Calculated properties

Within rev-vdW-DF2, the reaction RhCl(CO)2* → RhCl(CO)* + CO* on Rh(111) precovered with 6.0 Cl per nm² (1.01 nm² cell) is found to have a Rh-C distance in the transition state (breaking bond) of 2.80 Å, a magnitude of the transition state's imaginary frequency (rigid slab) of 178 cm-1, a net Bader charge on the adsorbate in the transition state of -0.36 e and a zero-point correction to the forward barrier of -0.02 eV.